First-principles data

PET-MAD-S 1.6 (machine-learned potential) gives Ta4Rh (I4/m, no. 87) (under biaxial strain of +3% in the (001) plane) a strain energy per atom of 18.43 meV atom⁻¹ and a half-trace of the in-plane stress tensor (compression negative) of 5.701 GPa.
rVV10 gives C12H10Cl2HgN2O4 (P-1, no. 2) ((001)-plane biaxial strain: -4.5%, cell clamped out of plane) a strain energy per atom of 6.969 meV atom⁻¹ and a half-trace of the in-plane stress tensor (compression negative) of -2.588 GPa.
WC gives hexagonal lanthanum oxide (P-3m1, no. 164) (shear strain of +2.4% between the [0001] and [1-100] directions) a strain energy per atom of 2.122 meV atom⁻¹ and a shear stress τ of 1.720 GPa.
MACE-MPA-0 (machine-learned potential) predicts that K4Pt2Te3Se (Cm) (+0.8% biaxial strain in the (100) plane) has a strain energy per atom of 0.742 meV atom⁻¹ and a half-trace of the in-plane stress tensor (compression negative) of 0.458 GPa.